{"compound": "Be3CuTa2", "space_group": "R-3m", "method": "r²SCAN", "mean atomic volume [Å³ per atom]": 11.9}
{"compound": "Cl4HNS4", "space_group": "P1", "method": "r2SCAN+D4", "mean atomic volume [Å³ per atom]": 25.4}
{"compound": "Pt5SnTh", "space_group": "R-3", "method": "GGA-PBEsol", "mean atomic volume [Å³ per atom]": 18.2}
{"compound": "BiRhSe", "space_group": "P213", "method": "r²SCAN", "mean atomic volume [Å³ per atom]": 21.2}